Computed values

Formula, Space group, Case, Functional, Result
(100) BaMgS₂ surface, "Pnma, No. 62", t_film = 14.3 Å, GGA-PBEsol, computed lowest direct band-gap energy E_dir 0.995 eV
MgCuP, P63mc, -, r²SCAN+rVV10, computed lowest direct band-gap energy E_dir 0.955 eV
ordered W₀.₅Mo₀.₅S₀.₅Se₁.₅, "P2₁/m, No. 11", "2D sheet, 1L", HISS, computed lowest direct band-gap energy E_dir 2.195 eV; harmonic average of the effective mass of holes over crystal directions 0.433 mₑ
(010) CaZrO₃ surface, "Cmcm, No. 63", t_film = 15.5 Å, r²SCAN+D3(BJ), computed lowest direct band-gap energy E_dir 2.152 eV
(001) Li₃Ba₂TaN₄ surface, "C2/c, No. 15", t_film = 4.8 Å, r²SCAN, computed lowest direct band-gap energy E_dir 1.562 eV
(001) CaTl₂Br₄ surface, "C2/m, No. 12", t_film = 15.8 Å, sX-LDA, computed lowest direct band-gap energy E_dir 3.986 eV
ordered LiNbSe₁.₅S₀.₅, "P3m1, No. 156", -, HSE, computed lowest direct band-gap energy E_dir 1.438 eV
BaZnGe, P63/mmc, "(11-20) surface, 4.4 Å film", HSE, computed lowest direct band-gap energy E_dir 0.864 eV